Computed values

With r2SCAN+rVV10, we obtain for a (0001)-oriented TiNb5 surface (space group P-3m1, No. 164) a surface energy of 2.6 J m⁻².
With r2SCAN, we obtain for a (1 1 1)-oriented Ca5Ga6O14 surface (space group Cmc21, No. 36) a surface energy of 1.1 J m⁻².
Calculations on a (3 1 0)-oriented TaBeB surface (space group C2/m, No. 12) with r2SCAN yield a surface energy of 3.5 J m⁻².
With r2SCAN+rVV10, we obtain for a (0 1 0)-oriented Cs2TlAs7 surface (space group P212121, No. 19) (remark: perhaps lowered by a distortion) a surface energy of 0.2 J m⁻².